{"formula": "HfSiO4", "sg": "I41/amd", "case": "Gd on Hf's site", "xc": "DFT (r2SCAN)", "unpaired electrons outside 4f shells (charge 0)": 1, "unpaired electrons outside 4f shells (charge -1)": 0.0}